First-principles data

R3m-phase InGaZnO4 doped on the Zn site at Sr/(Sr + Zn) = 25 at.% (3.1×10²¹ Sr atoms/cm³), crystal with Ga and Zn segregated by layer, superlattice of neutral dopant atoms, dopant-free r2SCAN cell parameters
functional: r2SCAN meta-GGA
remark: not checked against measurements
average relative change in lattice parameter for an unconstrained cell: 1.500 %
fractional change in the c lattice constant if the supercell were relaxed: 2.688 %
strain normal to the c axis if the cell were allowed to relax: 0.906 %
linear lattice strain per unit dopant concentration: 4.89 Å^3
calculated band gap change due to dopant-induced lattice strain alone: -0.204 eV

SiGe (F-43m) with Pb on 3.12% of the Ge sites (7.3×10²⁰ cm⁻³), ordered alloy, periodic array of neutral dopants, at the undoped r2SCAN lattice
functional: r2SCAN meta-GGA
remark: not checked against measurements
average relative change in lattice parameter for an unconstrained cell: 0.338 %
linear lattice strain per unit dopant concentration: 4.61 Å^3
calculated band gap change due to dopant-induced lattice strain alone: 0.016 eV

Si3Ge (P-4m2) at a substitutional As doping level of 1.5×10²¹/cm³ (4.17% of Si positions), ordered alloy, periodic array of neutral dopants, site beside 2 Si and 2 Ge, at the undoped r2SCAN lattice, site symmetry mm2
functional: r2SCAN meta-GGA
remark: not checked against measurements; another form is close in energy, and other methods may prefer it; rough, as the carriers share unlike valleys
average relative change in lattice parameter for an unconstrained cell: 0.056 %
fractional change in the c lattice constant if the supercell were relaxed: 0.109 %
strain normal to the c axis if the cell were allowed to relax: 0.029 %
linear lattice strain per unit dopant concentration: 0.37 Å^3
calculated band gap change due to dopant-induced lattice strain alone: 0.000 eV

Si:Ga (Fd-3m, [Ga] = 7.7×10²⁰ cm⁻³, 1.56% of Si sites), neutral dopants arranged periodically, cell fixed to the undoped r2SCAN cell
functional: r2SCAN meta-GGA
average relative change in lattice parameter for an unconstrained cell: 0.071 %
linear lattice strain per unit dopant concentration: 0.92 Å^3

Ge-site-doped SiGe (F-43m) with 8.7×10²⁰ Ga atoms per cm³ (3.7% of that sublattice), ordered alloy, periodic dopants in charge state q = 0, undoped lattice parameters from r2SCAN
functional: r2SCAN meta-GGA
remark: not checked against measurements
average relative change in lattice parameter for an unconstrained cell: 0.017 %
linear lattice strain per unit dopant concentration: 0.20 Å^3
calculated band gap change due to dopant-induced lattice strain alone: 0.001 eV

SiGe (F-43m) with N on 6.25% of the Ge sites (1.5×10²¹ cm⁻³), ordered alloy, periodic array of neutral dopants, at the undoped r2SCAN lattice, site symmetry 3m
functional: r2SCAN meta-GGA
remark: not checked against measurements; another form is close in energy, and other methods may prefer it
average relative change in lattice parameter for an unconstrained cell: -0.965 %
linear lattice strain per unit dopant concentration: -6.59 Å^3
calculated band gap change due to dopant-induced lattice strain alone: -0.045 eV

SnO2:H (P42/mnm, 1.56% of O sites, [H] = 8.6×10²⁰ cm⁻³), neutral dopants arranged periodically, cell fixed to the undoped r2SCAN cell
functional: r2SCAN meta-GGA
remark: not checked against measurements
average relative change in lattice parameter for an unconstrained cell: 0.198 %
fractional change in the c lattice constant if the supercell were relaxed: 0.267 %
strain normal to the c axis if the cell were allowed to relax: 0.163 %
linear lattice strain per unit dopant concentration: 2.30 Å^3
calculated band gap change due to dopant-induced lattice strain alone: -0.072 eV

indium-doped Si3Ge (P-4m2) containing 7.5×10²⁰ cm⁻³ of substitutional In_Ge (6.25% of that sublattice), ordered alloy, periodic dopants in charge state q = 0, undoped lattice parameters from r2SCAN
functional: r2SCAN meta-GGA
remark: not checked against measurements
average relative change in lattice parameter for an unconstrained cell: 0.246 %
fractional change in the c lattice constant if the supercell were relaxed: 0.389 %
strain normal to the c axis if the cell were allowed to relax: 0.175 %
linear lattice strain per unit dopant concentration: 3.26 Å^3
calculated band gap change due to dopant-induced lattice strain alone: 0.006 eV

aluminum-doped 3C-SiC (F-43m) with [Al_Si] = 4.5×10²⁰ cm⁻³ (0.926% of that sublattice), neutral dopants arranged periodically, cell fixed to the undoped r2SCAN cell
functional: r2SCAN meta-GGA
remark: not checked against measurements
average relative change in lattice parameter for an unconstrained cell: 0.053 %
linear lattice strain per unit dopant concentration: 1.18 Å^3
calculated band gap change due to dopant-induced lattice strain alone: 0.001 eV

R3m-phase InGaZnO4 doped on the Ga site at Ta/(Ta + Ga) = 11.1 at.% (1.4×10²¹ Ta atoms/cm³), crystal with Ga and Zn segregated by layer, superlattice of neutral dopant atoms, dopant-free r2SCAN cell parameters
functional: r2SCAN meta-GGA
remark: not checked against measurements
average relative change in lattice parameter for an unconstrained cell: 0.773 %
fractional change in the c lattice constant if the supercell were relaxed: 0.509 %
strain normal to the c axis if the cell were allowed to relax: 0.905 %
linear lattice strain per unit dopant concentration: 5.67 Å^3
calculated band gap change due to dopant-induced lattice strain alone: -0.083 eV

Ge-site-doped SiGe (F-43m) with 2.2×10²⁰ In atoms per cm³ (0.926% of that sublattice), ordered alloy, periodic dopants in charge state q = 0, undoped lattice parameters from r2SCAN
functional: r2SCAN meta-GGA
remark: not checked against measurements
average relative change in lattice parameter for an unconstrained cell: 0.076 %
linear lattice strain per unit dopant concentration: 3.52 Å^3
calculated band gap change due to dopant-induced lattice strain alone: 0.004 eV

Si3Ge (P-4m2) with Al on 6.25% of the Ge sites (7.5×10²⁰ cm⁻³), ordered alloy, periodic array of neutral dopants, at the undoped r2SCAN lattice
functional: r2SCAN meta-GGA
remark: not checked against measurements
average relative change in lattice parameter for an unconstrained cell: 0.080 %
fractional change in the c lattice constant if the supercell were relaxed: 0.166 %
strain normal to the c axis if the cell were allowed to relax: 0.037 %
linear lattice strain per unit dopant concentration: 1.06 Å^3
calculated band gap change due to dopant-induced lattice strain alone: -0.001 eV

β-Ga2O3 (C2/m) with 2.78% S occupancy of the O sublattice (N_S = 1.6×10²¹ cm⁻³), periodic array of neutral dopants, site beside 3 Ga (1 of them tetrahedral), at the undoped r2SCAN lattice
functional: r2SCAN meta-GGA
remark: not checked against measurements
average relative change in lattice parameter for an unconstrained cell: 0.586 %
lattice strain along a if the cell were freed: 0.126 %
lattice strain along b if the cell were freed: 0.600 %
lattice strain normal to a and b if the cell were freed: 1.031 %
linear lattice strain per unit dopant concentration: 3.69 Å^3
calculated band gap change due to dopant-induced lattice strain alone: -0.141 eV

F-43m 3C-SiC with P impurities filling 3.12% of the C sites (N_P = 1.5×10²¹ cm⁻³), neutral dopants arranged periodically, cell fixed to the undoped r2SCAN cell
functional: r2SCAN meta-GGA
remark: not checked against measurements
average relative change in lattice parameter for an unconstrained cell: 0.587 %
linear lattice strain per unit dopant concentration: 3.88 Å^3
calculated band gap change due to dopant-induced lattice strain alone: 0.011 eV

2H-WS2 (P63/mmc) with a substitutional Br_S density of 7.7×10²⁰ cm⁻³ (2.08% of the S sublattice), layered crystal in bulk form, ordered neutral dopants, lattice vectors from the r2SCAN+rVV10-relaxed undoped crystal
functional: r2SCAN+rVV10
remark: not checked against measurements
average relative change in lattice parameter for an unconstrained cell: 0.086 %
fractional change in the c lattice constant if the supercell were relaxed: 0.211 %
strain normal to the c axis if the cell were allowed to relax: 0.024 %
linear lattice strain per unit dopant concentration: 1.13 Å^3
calculated band gap change due to dopant-induced lattice strain alone: 0.011 eV

phosphorus-doped 3C-SiC (F-43m) with [P_C] = 4.5×10²⁰ cm⁻³ (0.926% of that sublattice), neutral dopants arranged periodically, cell fixed to the undoped r2SCAN cell
functional: r2SCAN meta-GGA
remark: not checked against measurements
average relative change in lattice parameter for an unconstrained cell: 0.170 %
linear lattice strain per unit dopant concentration: 3.80 Å^3
calculated band gap change due to dopant-induced lattice strain alone: 0.003 eV

ZnO (P63mc) with Lu on 2.78% of the Zn sites (1.2×10²¹ cm⁻³), periodic array of neutral dopants, at the undoped r2SCAN lattice
functional: r2SCAN meta-GGA
remark: not checked against measurements
average relative change in lattice parameter for an unconstrained cell: 0.416 %
fractional change in the c lattice constant if the supercell were relaxed: 0.219 %
strain normal to the c axis if the cell were allowed to relax: 0.515 %
linear lattice strain per unit dopant concentration: 3.54 Å^3
calculated band gap change due to dopant-induced lattice strain alone: -0.015 eV

ZnO (P63mc) with Sn on 6.25% of the Zn sites (2.6×10²¹ cm⁻³), periodic array of neutral dopants, at the undoped r2SCAN lattice
functional: r2SCAN meta-GGA
remark: not checked against measurements
average relative change in lattice parameter for an unconstrained cell: 0.913 %
fractional change in the c lattice constant if the supercell were relaxed: 1.702 %
strain normal to the c axis if the cell were allowed to relax: 0.519 %
linear lattice strain per unit dopant concentration: 3.45 Å^3
calculated band gap change due to dopant-induced lattice strain alone: -0.055 eV

F-43m InP with [Be_In] = 1.2×10²¹ cm⁻³ (6.25% of In sites), periodically repeated neutral impurities, r2SCAN+rVV10 lattice of the pure host
functional: r2SCAN meta-GGA
remark: not checked against measurements
average relative change in lattice parameter for an unconstrained cell: -0.993 %
linear lattice strain per unit dopant concentration: -8.10 Å^3
calculated band gap change due to dopant-induced lattice strain alone: 0.174 eV

As-site-doped GaAs (F-43m) with 3.4×10²⁰ Ge atoms per cm³ (1.56% of that sublattice), neutral dopants arranged periodically, cell fixed to the undoped r2SCAN cell
functional: r2SCAN meta-GGA
average relative change in lattice parameter for an unconstrained cell: 0.010 %
linear lattice strain per unit dopant concentration: 0.30 Å^3

F-43m 3C-SiC with Sb impurities filling 3.7% of the Si sites (N_Sb = 1.8×10²¹ cm⁻³), neutral dopants arranged periodically, cell fixed to the undoped r2SCAN cell
functional: r2SCAN meta-GGA
remark: not checked against measurements
average relative change in lattice parameter for an unconstrained cell: 0.538 %
linear lattice strain per unit dopant concentration: 3.00 Å^3
calculated band gap change due to dopant-induced lattice strain alone: 0.010 eV